{"compound": "ramsdellite-type titanium dioxide", "system": "-1.2% isotropic strain within the (100) plane", "method": "HSE", "theoretical band gap [eV]": 4.19, "expt.": "unstrained TiO2 (anatase, I41/amd): band gap = 3.2 eV (bulk value)"}
{"compound": "CuRuW₂", "space_group": "Cmmm", "method": "r²SCAN", "remark": "doubtful", "mean Fermi velocity [10⁵ m/s]": 4.945}
{"compound": "Sc₄As₃S", "space_group": "Cmmm", "system": "+2% isotropic strain within the (001) plane", "method": "r²SCAN", "remark": "without LO-TO splitting", "highest zone-center phonon [cm-1]": 278}
{"compound": "ZrGeO4", "space_group": "I-4m2", "method": "HSE", "theoretical band gap [eV]": 4.80}
{"compound": "beta-diniobium carbide", "space_group": "P3̄1m", "method": "MACE-MPA-0 (machine-learned potential)", "volume [Å³/atom]": 14.2}
{"compound": "ZnRu₃", "space_group": "I4/mmm", "method": "PET-OMat-S (machine-learned potential)", "volume [Å³/atom]": 13.8}
{"compound": "AlB2-type scandium diboride", "system": "+1.6% (0001) biaxial strain, out-of-plane dimension fixed", "method": "DFT-LDA", "density of states within about 0.2 eV of the Fermi level [states/eV per atom]": 0.305, "mean Fermi velocity [10⁵ m/s]": 5.989, "energy relative to the unstrained cell [meV/atom]": 8.815, "mean in-plane stress, positive in tension [GPa]": 8.881}
{"compound": "CaMg2H6", "space_group": "P4/mmm", "method": "LAK", "volume [Å³/atom]": 11.7}
{"compound": "3R-Lu₂CCl₂", "method": "HSE06+D3(BJ)", "theoretical band gap [eV]": 1.69}
{"compound": "Sn₂Pb₃Se₄Te", "space_group": "R3m", "method": "GGA-PBEsol", "volume [Å³/atom]": 28.5}
{"compound": "AlZn₄Pt₂Si", "space_group": "P6̄m2", "method": "SevenNet-l3i5 (machine-learned potential)", "volume [Å³/atom]": 15.7}
{"compound": "β-hafnium nitride bromide", "space_group": "R3̄m", "method": "rVV10", "lowest optical phonon at the zone centre (negative if imaginary) [cm⁻¹]": 77.88}